Simulation summary

When Cu3Al in I4/mmm is calculated with r2SCAN meta-GGA, the ΔH_f is -0.20 eV atom⁻¹. As measured, Cu3Al (phase not stated) has a formation enthalpy of -16.8 kcal/mol (298 K).

We ran evGW0@r2SCAN on MgZnCdSnSe4 in I-4 and found that its calculated bandgap energy is 1.97 eV.

We ran HSE03 on LiNbOsPb in F-43m (on the lattice of LiNbOsSn) and found that its calculated smallest valence-to-conduction band gap at the same k-point is 1.742 eV.

We ran r2SCAN meta-GGA on MgZn5Te6 in Pmm2 and found that its ΔH_f is -0.64 eV atom⁻¹.

When Sr2H2O2ClBr in P3m1 is calculated with SevenNet-0 (machine-learned potential), the average volume per atom is 20.1 Å3/atom.

We ran DFT-LDA on rhenium ditelluride in P63/mmc and found that its DOS within ~0.2 eV of E_F is 0.924 states/eV per atom.

When CsO2F2 in C2/m is calculated with PBEsol+D3(BJ) (remark: doubtful: it includes the strain energy of another functional's geometry), the ΔH_f is -1.12 eV atom⁻¹.

We ran revTPSS on iron diantimonide in Pnnm and found that its calculated bandgap energy is 0.00 eV. In experiments on it, the band gap is 0.05 eV.

We ran DD-RSH-CAM on Na2BeGeSe3S in P1 (+0.75% biaxial strain in the (001) plane) and found that its calculated bandgap energy is 3.81 eV.

When ordered Ga0.8Al0.2Sb in I-4 is calculated with mTASK, the effective mass of electrons is 0.06 m0.

When Ni2RhAl in P4/mmm (on the lattice of Pt2RhAl) is calculated with r2SCAN meta-GGA, the DOS within ~0.2 eV of E_F is 0.851 states/eV per atom, the mean Fermi velocity ⟨v_F⟩ is 3.008 10⁵ m/s, the DOS spin polarization near E_F is -50.49 % and the maximum site-projected spin moment is 0.684 μ_B.

When Ru2RhAl3 in Cmmm is calculated with DFT (PBEsol), the average volume per atom is 13.1 Å3/atom.